## Al2NiCu2B2 [Cmmm]
DFT (r2SCAN) results
average DOS within approximately ±0.2 eV of the Fermi level: 0.285 states/eV per atom

## W2MoCo3 [Pmm2], -2.4% biaxial strain in the (010) plane
HISS results
remark: doubtful: the k-mesh, or the interpolation on it, may be too coarse
average DOS within approximately ±0.2 eV of the Fermi level: 0.554 states/eV per atom

## MnB4 [Pnnm], +3% biaxial strain in the (100) plane, other dimensions held
DFT (PBEsol) results
average DOS within approximately ±0.2 eV of the Fermi level: 0.167 states/eV per atom
spin polarization ratio near the Fermi energy: -22.82 %
largest local magnetic moment (spin contribution): 0.606 μB
average in-plane normal stress (+ tensile, − compressive): 21.63 GPa

## Pt2NbW [Cmmm], in the WMoPt2 lattice
optB86b-vdW+SOC results
average DOS within approximately ±0.2 eV of the Fermi level: 0.724 states/eV per atom

## IrNbSi [P-62m], in the MoIrSi lattice
PBEsol+SOC results
average DOS within approximately ±0.2 eV of the Fermi level: 0.881 states/eV per atom

## Co3Si [Fm-3m]
PBEsol+SOC results
average DOS within approximately ±0.2 eV of the Fermi level: 1.409 states/eV per atom
largest local magnetic moment (spin contribution): 1.429 μB
magnitude of the largest atomic orbital magnetic moment: 0.123 μB

## Zn2Mn2N [P4/mmm]
DFT (PBEsol) results
average DOS within approximately ±0.2 eV of the Fermi level: 0.632 states/eV per atom
spin polarization ratio near the Fermi energy: -32.34 %
largest local magnetic moment (spin contribution): 3.378 μB
magnetocrystalline anisotropy energy E_MCA (positive favors an easy axis): 0.072 meV per atom
MAE density (easy axis if positive): 0.949 MJ/m³
orbital magnetic moment of the most magnetic element: 0.023 μB

## PbHgSe2 [Amm2], at 2 GPa
hybrid DFT (HSE06) results
average DOS within approximately ±0.2 eV of the Fermi level: 0.150 states/eV per atom
mean magnitude of the group velocity on the Fermi surface: 5.878 10⁵ m/s

## AlCu2Ta [P6_3/mmc]
WC results
average DOS within approximately ±0.2 eV of the Fermi level: 0.277 states/eV per atom

## AmI3 [P63/m]
PBEsol+SOC results
remark: doubtful
average DOS within approximately ±0.2 eV of the Fermi level: 1.533 states/eV per atom

## Ti2ScBaO6 [P4/mmm]
DFT (PBEsol) results
average DOS within approximately ±0.2 eV of the Fermi level: 0.369 states/eV per atom
spin polarization ratio near the Fermi energy: 12.87 %
largest local magnetic moment (spin contribution): 0.130 μB

## In2Rh4HfSi [P4/mmm]
r²SCAN-L results
average DOS within approximately ±0.2 eV of the Fermi level: 0.483 states/eV per atom

## Ti4WMn5 [P4/mmm]
rev-vdW-DF2 results
average DOS within approximately ±0.2 eV of the Fermi level: 0.929 states/eV per atom
largest local magnetic moment (spin contribution): 0.001 μB

## Ni2ZrSb [P6_3/mmc]
MS-B86bl results
average DOS within approximately ±0.2 eV of the Fermi level: 0.707 states/eV per atom

## ZnLiSr2Ba2 [Amm2], in the Ba2Ca2LiZn lattice
vdW-DF2 results
average DOS within approximately ±0.2 eV of the Fermi level: 1.068 states/eV per atom

## NiLaAs2 [P4/nmm], +2% isotropic strain within the (001) plane
hybrid DFT (HSE06) results
average DOS within approximately ±0.2 eV of the Fermi level: 0.379 states/eV per atom
strain energy per atom: 7.928 meV per atom
average in-plane normal stress (+ tensile, − compressive): 3.051 GPa

## ordered ZnSe0.8Te0.2 [I4/mmm]
DFT (PBEsol) results
average DOS within approximately ±0.2 eV of the Fermi level: 0.341 states/eV per atom

## Al5NiMn4 [P4/mmm], -2% isotropic strain within the (100) plane
DFT (r2SCAN) results
average DOS within approximately ±0.2 eV of the Fermi level: 0.448 states/eV per atom
spin polarization ratio near the Fermi energy: -25.00 %
largest local magnetic moment (spin contribution): 2.761 μB
strain energy per atom: 9.940 meV per atom
average in-plane normal stress (+ tensile, − compressive): -6.152 GPa

## Pt4RhNi3 [I4/mmm]
DFT (r2SCAN) results
average DOS within approximately ±0.2 eV of the Fermi level: 1.077 states/eV per atom
spin polarization ratio near the Fermi energy: -50.27 %
largest local magnetic moment (spin contribution): 0.988 μB

## MnSn2Te4 [R-3m], in the Ge2MnTe4 lattice
rev-vdW-DF2 results
average DOS within approximately ±0.2 eV of the Fermi level: 0.478 states/eV per atom
spin polarization ratio near the Fermi energy: 18.93 %
largest local magnetic moment (spin contribution): 3.374 μB

## Hg2Mg2Sr [I4/mmm]
DFT (PBEsol) results
average DOS within approximately ±0.2 eV of the Fermi level: 0.538 states/eV per atom

## Cr2In2C [P63/mmc], on the lattice of Mo2In2C
DFT (r2SCAN) results
average DOS within approximately ±0.2 eV of the Fermi level: 0.534 states/eV per atom
spin polarization ratio near the Fermi energy: 46.72 %
largest local magnetic moment (spin contribution): 1.696 μB

## Hf3FeRh2 [P4/mmm]
hybrid DFT (HSE06) results
average DOS within approximately ±0.2 eV of the Fermi level: 0.366 states/eV per atom
spin polarization ratio near the Fermi energy: 13.51 %
largest local magnetic moment (spin contribution): 2.111 μB

## Sc4GaC2Bi [P-6m2], in the Sc4GaC2Sb lattice
DFT-LDA results
average DOS within approximately ±0.2 eV of the Fermi level: 0.372 states/eV per atom

## LuNb2Al4 [I4/mmm]
DFT-LDA results
average DOS within approximately ±0.2 eV of the Fermi level: 0.503 states/eV per atom

## MgMnRh2 [Fm-3m], on the lattice of MgTaRh2
r²SCAN+SOC results
average DOS within approximately ±0.2 eV of the Fermi level: 0.885 states/eV per atom
largest local magnetic moment (spin contribution): 3.991 μB
magnitude of the largest atomic orbital magnetic moment: 0.021 μB

## W5Nb4 [I4/mmm]
vdW-DF-C09 results
average DOS within approximately ±0.2 eV of the Fermi level: 0.571 states/eV per atom

## IrGe [Pnma]
DFT (r2SCAN) results
average DOS within approximately ±0.2 eV of the Fermi level: 0.517 states/eV per atom

## V6N [P-31m]
DFT (r2SCAN) results
average DOS within approximately ±0.2 eV of the Fermi level: 1.238 states/eV per atom

## GaW2C [R-3m]
DFT-LDA results
average DOS within approximately ±0.2 eV of the Fermi level: 0.813 states/eV per atom
mean magnitude of the group velocity on the Fermi surface: 3.624 10⁵ m/s

## RuTaK2O6 [Fm-3m]
r²SCAN-L results
remark: not the ground state
average DOS within approximately ±0.2 eV of the Fermi level: 0.286 states/eV per atom
spin polarization ratio near the Fermi energy: 42.01 %
largest local magnetic moment (spin contribution): 1.508 μB

## ordered SrCoGe0.5Si0.5 [P4mm], in the Sr2Rh2GeSi lattice
DFT (r2SCAN) results
average DOS within approximately ±0.2 eV of the Fermi level: 0.914 states/eV per atom